{"compound": "wurtzite ZnO", "space_group": "P63mc", "system": "Ag on Zn's site next to N on O's site, charge +3, spin 1/2, about Cs symmetry, nucleus: O with 4 Zn at 1.98 to 2.01 Å, 4.82 Å from the atom with the most spin", "method": "r²SCAN on HSE06 geometries", "remark": "in a test radical the isotropic part was over 25% off the all-electron value", "¹⁷O hyperfine coupling (Axx + Ayy + Azz)/3 [MHz]": 3.98, "¹⁷O anisotropic hfi parameter (A∥ − a)/2 [MHz]": 1.42}
{"compound": "AlH(CH3)Cl* dissociation to AlHCl* + CH3* on NiAl(100)-Al", "method": "r²SCAN+rVV10//rev-vdW-DF2", "remark": "this method puts whole depositions too far uphill", "ΔE_rxn (species adsorbed separately) [eV]": -0.16}
{"compound": "monoclinic hafnium dioxide", "system": "Lu–Y complex (LuHf–YHf), charge 0", "method": "r²SCAN", "2-atom average QTAIM charge for the lower-valued of 2 kinds of O site 3.1 Å from the defect centre [e]": -1.35, "partial charge q from Bader analysis of one O atom 3.1 Å away from the defect center, the higher in signed value of 2 types there [e]": -0.75, "Bader atomic charge at a single O site (distance to defect centre: 3.2 Å) [e]": -1.32, "average Bader charge of 2 O atoms 3.9 Å from the defect center [e]": -1.36, "Bader atomic charge at a single Hf site (distance to defect centre: 4.2 Å) [e]": 2.66, "average Bader charge of 3 Hf atoms 4.5 Å from the defect center [e]": 2.65}
{"compound": "Nb4N3", "space_group": "I4/mmm", "system": "interstitial Fe", "method": "PBEsol on r²SCAN geometries", "remark": "not checked against measurements", "E_sol(Fe) vs. bulk Fe [eV]": 2.94}
{"compound": "c-indium sesquioxide", "system": "Ca substituting for In (CaIn), on the In site with 6 O neighbours at a mean 2.18 Å, net spin 2 μB at charge +1 and 1 μB at charge 0", "method": "HISS", "remark": "the same atoms are lower as another defect; the host also self-traps holes; such values missed their lab check", "vertical photoionization energy for hole emission from charge state +1 [eV]": 2.28}
{"compound": "diamond-cubic germanium", "space_group": "Fd-3m", "system": "substitutional Y atom (YGe), at the measured lattice, charge 0, spin 1/2, about C3v symmetry, nucleus: Ge with 4 Ge at 2.43 to 2.61 Å and 1 Y at 2.92 Å, 5.68 Å from the atom with the most spin, mean of 3 alike", "method": "PBEsol on HSE06 geometries", "remark": "this charge is never the stable one; probably depends on the cell's size; sensitive to the k-mesh; the isotropic part lacks core polarization", "⁷³Ge isotropic HF parameter a [MHz]": -5.28, "b(⁷³Ge) (hyperfine tensor with A∥ = a + 2b) [MHz]": -1.42}
{"compound": "a-In-Ga-O (cation ratio In:Ga = 1:2)", "system": "O atom (bonded to 1 In and 3 Ga; 3.03 Å from the defect) at interstitial H (charge +1; as a hydroxyl; nearest metals Ga at 2.5 Å, In at 2.9 Å, In at 2.9 Å, Ga at 3.0 Å and Ga at 3.2 Å)", "method": "r²SCAN", "remark": "not checked against measurements; a learned potential made the glass; the structure isn't a minimum in HSE06; without the cell's charged background, about 0.2 eV higher per unit of positive charge; with the core hole its sign may differ", "initial-state contribution to the O 1s binding energy shift from the average over O atoms in the defect-free film [eV]": 0.10, "O 1s BE shift (initial state only, same atom, defective minus pristine) [eV]": 0.10}
{"compound": "single C atom on suspended graphene containing a Stone–Wales defect", "method": "HSE06-D3(BJ) on r²SCAN+rVV10 geometries", "remark": "r2SCAN+rVV10 missed the one such barrier measured; bonds of the sheet break open; only between two bound sites, not for getting free; leaving the opening costs more; changing places with one of the sheet's atoms may be far easier; partly strain, at r2SCAN+rVV10's lattice constant", "energy barrier for crossing the sheet from the most stable site [eV]": 3.43}